α-cristobalite SiO2(101) with 4.9 single silanols per nm², etch step (*O)3Hf(OH) + HCl(g) → (*O)3HfCl + H2O(g) (HCl replacing OH; Hf in place of the reacting Si atom), 1.63 nm² cell | r2SCAN+rVV10 (remark: not checked against measurements; a lower adsorbed state, with the proton already passed, may exist) | adsorption energy before reaction (negative if bound) -0.52 eV
Si(100)-(2×1), with one H on each dimer atom, etch step (*Si)2(*SiH)Si(OH) + HF(g) → (*Si)(*SiH)SiF(OH) + *SiH (HF breaking the Si-Si back bond), 1.18 nm² cell | r2SCAN+rVV10 (remark: not checked against measurements) | adsorption energy before reaction (negative if bound) -0.55 eV | reaction energy (from the separated reactants to the product) -0.80 eV